{"formula": "wurtzite beryllium monoxide", "case": "F at the O position, charge state +1", "xc": "PBEsol (partly with r²SCAN force constants) + T-matrix", "remark": "not checked against measurements; the defect's scattering is probably a little low; a charged defect's resonance can depend on the cell's size", "f_res,min from the phonon scattering phase shifts, sharp or broad resonance [THz]": 7.4}
{"formula": "C", "sg": "Fd-3m", "case": "Zn on C's site, neutral, 2 unpaired electrons", "xc": "HSE06 (partly with r²SCAN force constants) + T-matrix", "remark": "not checked against measurements; leaves out scattering by the defect's spin or reorientation; rough, as its spin state depends on the k-points", "f_res,min from the phonon scattering phase shifts, sharp or broad resonance [THz]": 4.8}